Computed values

1. monoclinic Nd$_{4}$SmTbTa$_{2}$N$_{8}$(241) surface (C2/m): r²SCAN (remark: on (241), N next to Tb, H to N and Tb, at a higher saddle than the lowest, with the bond at 1.32 Å) transition-state energy E$_{TS}$ for dissociative adsorption of NH$_{3}$ (r²SCAN) -0.3 eV